Simulation summary

1. disordered RuO2 layer on Ru(0001), with 3.8 OH per nm² (a model of ruthenium's native oxide), reaction O-H* + Ru(EtCp)2 → O-Ru(EtCp)* + EtCpH (Ru(EtCp)2 = bis(ethylcyclopentadienyl)ruthenium) at a full inhibitor layer of bis(dimethylamino)dimethylsilane (bound by SiMe2(NMe2)2 + H* → SiC4H12N* + C2H7N; 1.9 per nm²), less one molecule per cell,, 1.57 nm² cell: r2SCAN+rVV10 (remark: not checked against measurements; its electronic state is in doubt; one patch of a glass that a learned potential made) ΔE‡ (from the adsorbed state) 1.49 eV
2. amorphous Si3N4 with 4.3 NH2 and 4.3 NH per nm², carrying the product of RuCpEt(CO)2 → RuC9H10O2* (with new covalent bonds), reaction Ru(C5H5)Et(CO)2* + H2 → RuH(C5H5)(CO)2* + C2H6, cell footprint 1.16 nm²: ωB97M-V//r2SCAN+rVV10 (remark: not checked against measurements; a higher saddle may lie on the way; an approximate top, which may be no true saddle; its edge-sharing tetrahedra may be unusually reactive; one patch of a glass that a learned potential made; the adsorbed and transition states count from slightly different forms of the surface; the reference surface relaxed to a lower form; the slab has a lower form) ΔE‡ (from the adsorbed state) 2.06 eV
3. bare Mo(110), reaction MoCl5 → MoCl5* (between the inhibitors) at a full inhibitor layer of hexanethiol (bound by HexSH → C6H13S* + ½ H2; 5.9 per nm²), less one molecule per cell,, 1.54 nm² cell: rev-vdW-DF2//r2SCAN+rVV10 (remark: not checked against measurements; the adsorbed precursor is ionized, so this holds only at about one per cell; the inhibitors move aside, over an unknown barrier; the reference layer relaxed to a lower form; the top may be a constrained point on the way into the layer) ΔE‡ (from the adsorbed state) 0.74 eV
4. NH₂/H-terminated Si(100)-(2×1) (one of each per dimer, all NH₂ on the same side of the dimer row), reaction Si-H* + MoOCl4 → Si-MoOCl3* + HCl, cell footprint 1.18 nm²: HSE06-D3(BJ)//r2SCAN+rVV10 (remark: r2SCAN+rVV10 missed its lab check on barriers; an electron probably moves on adsorption) ΔE‡ (from the adsorbed state) 1.07 eV
5. bare Ta(110) surface, reaction Hf(NMe2)4 → C8H23HfN4* + H* (by C-H scission; Hf(NMe2)4 = tetrakis(dimethylamido)hafnium), cell footprint 1.23 nm²: r2SCAN+rVV10 (remark: this method missed its lab check on barriers) ΔE‡ (from the adsorbed state) 0.38 eV, energy of the transition state with respect to the separated reactants -3.13 eV
6. TiN(111), with a full layer of NH in the places of the next N, reaction N-H* + MoOCl4 → N-MoCl4(OH)*, 0.93 nm² cell: r2SCAN+rVV10 (remark: this method missed its lab check on barriers; crowded by its periodic images; the adsorbed molecule is an ion) ΔE‡ (from the adsorbed state) 1.29 eV
7. a-MoO₃ with 4.1 OH/nm² (Mo native oxide model), reaction [C5H4N]H* + HfCl4 → [C5H4N]HfCl3* + HCl at a full inhibitor layer of pyridine (bound by pyridine → C5H4N* + H*; 2.0 per nm²), cell footprint 1.46 nm²: optB88-vdW//r2SCAN+rVV10 (remark: not checked against measurements; from a constrained structure, not a true saddle; its electronic state is in doubt; one patch of a glass that a learned potential made) ΔE‡ (from the adsorbed state) 2.05 eV
8. amorphous Al2O3 with 7.2 OH per nm², reaction SiPh(OMe)3 → SiPh(OMe)2* + OMe* (with one of the surface's OH pulled off it and onto the Si, so that the unit has no bond to the surface; SiPh(OMe)3 = trimethoxy(phenyl)silane), 2.22 nm² cell: HSE06-D3(BJ)//r2SCAN+rVV10 (remark: r2SCAN+rVV10 missed its lab check on barriers; a higher saddle may lie on the way; one patch of a glass that a learned potential made; the slab has a lower form) ΔE‡ (from the adsorbed state) 1.16 eV, energy of the transition state with respect to the separated reactants -0.54 eV
9. H-covered Si₀.₅Ge₀.₅(100)-(2×1) in which both atoms of every dimer carry one H each, reaction Ge-H* + RuO4 → Ge-(RuO4·H)*, cell footprint 1.22 nm²: optB88-vdW//r2SCAN+rVV10 (remark: r2SCAN+rVV10 missed its lab check on barriers; a lower, reacted state exists; one random arrangement of the alloy) ΔE‡ (from the adsorbed state) 0.07 eV
10. a-HfO₂ (6.7 OH nm⁻²) bearing O-Ru(cymene)(chd·H)* from O-H* + Ru(cymene)(chd) → O-Ru(cymene)(chd·H)*, reaction Ru(cymene)(chd·H)* + H2 → RuH(cymene)(chd·H)* + H* (with that H on an atom that held the fragment), cell footprint 1.19 nm²: optB88-vdW//r2SCAN+rVV10 (remark: not checked against measurements; a lower path may exist; one patch of a glass that a learned potential made) ΔE‡ (from the adsorbed state) 1.64 eV, energy of the transition state with respect to the separated reactants 1.49 eV
11. bare tetragonal W2N(001), of the β-Mo2N type, reaction Ru(EtCp)2 → C14H17Ru* + H* (by C-H scission, with the H going to the surface's N; Ru(EtCp)2 = bis(ethylcyclopentadienyl)ruthenium), 1.46 nm² cell: optB88-vdW//r2SCAN+rVV10 (remark: r2SCAN+rVV10 missed its lab check on barriers; crowded by its periodic images; its electronic state is in doubt; the adsorbed molecule has a nearly broken bond; the slab has a lower form) ΔE‡ (from the adsorbed state) 1.94 eV
12. methylated amorphous SiO₂ as a model for SiOCH, with 2.8 Si–CH₃ nm⁻² and 1.4 OH nm⁻², reaction C4H11O3Si* + H2 → Si(nBu)(OH)3 + H* at a full inhibitor layer of butyltrihydroxysilane (bound by Si(nBu)(OH)3 → SiC4H11O3* + H*; 2.8 per nm²), cell footprint 1.45 nm²: ωB97M-V//r2SCAN+rVV10 (remark: r2SCAN+rVV10 missed its lab check on layers' densities and losses; one patch of a glass that a learned potential made; the slab may have a lower form) ΔE‡ (from the adsorbed state) 2.71 eV, energy of the transition state with respect to the separated reactants 2.60 eV, final-state energy with products adsorbed, relative to reactants at infinite separation 1.41 eV, overall energy change of reaction from isolated reactants to isolated products 2.40 eV, energy required to desorb the gaseous product 0.99 eV
13. amorphous WO3 with 4.1 OH per nm² (a model of tungsten's native oxide), carrying the product of MoF6 → MoF5* + F*, reaction MoF5* + H2 → MoHF4* + HF, cell footprint 1.46 nm²: ωB97M-V//r2SCAN+rVV10 (remark: not checked against measurements; a higher saddle may lie on the way; an unconfirmed saddle; one patch of a glass that a learned potential made; the precursor's own reaction is doubtful) ΔE‡ (from the adsorbed state) 1.74 eV, energy of the transition state with respect to the separated reactants 1.60 eV
14. 4H-SiC(0001), with one H on each top Si atom, reaction Mo(PhEt)2 → Mo(PhEt)* + PhEt (Mo(PhEt)2 = bis(ethylbenzene)molybdenum), 0.98 nm² cell: optB88-vdW//r2SCAN+rVV10 (remark: r2SCAN+rVV10 missed its lab check on barriers; a lower path may exist; crowded by its periodic images; on the hexagonally stacked one of this polytype's two terraces) ΔE‡ (from the adsorbed state) 2.15 eV
15. bare cubic TaN(100), distorted, reaction Ru(EtCp)(dmpd) → C14H19Ru* + H* (by C-H scission, with the H going to the surface's N; Ru(EtCp)(dmpd) = (2,4-dimethylpentadienyl)(ethylcyclopentadienyl)ruthenium), 1.54 nm² cell: rev-vdW-DF2//r2SCAN+rVV10 (remark: r2SCAN+rVV10 missed its lab check on barriers; a higher saddle may lie on the way; a structure isn't fully relaxed; crowded by its periodic images; its electronic state is in doubt; the adsorbed molecule has a nearly broken bond; the ideal slab's distortion is peculiar to this cell) ΔE‡ (from the adsorbed state) 1.95 eV
16. hydroxylated monoclinic ZrO₂ (1̄11) surface with a bridging OH density of 4.5 nm⁻², reaction O-H* + Ru(C6H6)(chd) → O-Ru(C6H6)(chd·H)* (Ru(C6H6)(chd) = (benzene)(1,3-cyclohexadiene)ruthenium), cell footprint 1.33 nm²: r2SCAN+rVV10 (remark: this method missed its lab check on barriers; a lower path may exist; the saddle may be that of another motion) ΔE‡ (from the adsorbed state) 1.16 eV, energy of the transition state with respect to the separated reactants 0.17 eV
17. H-covered Co(0001) (1 ML, fcc sites), reaction Ru(tmm)(CO)3 → Ru(tmm)(CO)2* + CO* (Ru(tmm)(CO)3 = tricarbonyl(trimethylenemethane)ruthenium), cell footprint 0.84 nm²: r2SCAN+rVV10 (remark: this method missed its lab check on barriers; a lower path may exist) ΔE‡ (from the adsorbed state) 1.92 eV, energy of the transition state with respect to the separated reactants 1.41 eV
18. bare Ru(0001) surface, reaction Ru(dmpd)2 → C14H21Ru* + H* (by C-H scission; Ru(dmpd)2 = bis(2,4-dimethylpentadienyl)ruthenium) at a full inhibitor layer of (dimethylamino)trimethylsilane (bound by SiMe3(NMe2) → SiC5H14N* + ½ H2; 1.9 per nm²), cell footprint 1.57 nm²: r2SCAN+rVV10 (remark: not checked against measurements; an unconfirmed saddle; the inhibitors move aside, over an unknown barrier) ΔE‡ (from the adsorbed state) 1.27 eV
19. GaN(0001), with OH on three in four of the top Ga atoms and H2O on the rest, reaction MoF6 → MoF5* + F*, 1.05 nm² cell: r2SCAN+rVV10 (remark: this method missed its lab check on barriers; includes a surface proton's move; other bonds change too; the polar slab has an unscreened field; the saddle may be that of another motion; the slab has a lower form) ΔE‡ (from the adsorbed state) 1.24 eV
20. bare W(110) surface, reaction C6H5S* + H2O → PhSH + OH* at a full inhibitor layer of benzenethiol (bound by PhSH → C6H5S* + ½ H2; 2.0 per nm²), cell footprint 1.48 nm²: r2SCAN+rVV10 (remark: this method missed its lab check on layers' densities and losses) ΔE‡ (from the adsorbed state) 1.05 eV, energy of the transition state with respect to the separated reactants 0.71 eV, final-state energy with products adsorbed, relative to reactants at infinite separation 0.48 eV, overall energy change of reaction from isolated reactants to isolated products 3.61 eV, annealed-surface reaction energy, separated reactants to separated products 3.45 eV, energy required to desorb the gaseous product 3.13 eV
21. Mo(cht)(CO)₂*-decorated amorphous Ta₂O₅ (4.7 OH per nm²), made by Mo(cht)(CO)₃ → Mo(cht)(CO)₂* + CO, reaction Mo(cht)(CO)2* + H2 → Mo(cht)(CO)(H2)* + CO, cell footprint 1.27 nm²: rev-vdW-DF2//r2SCAN+rVV10 (remark: not checked against measurements; one patch of a glass that a learned potential made; the ligand could probably leave far faster unaided; the slab has a lower form) ΔE‡ (from the adsorbed state) 1.87 eV, energy of the transition state with respect to the separated reactants 1.77 eV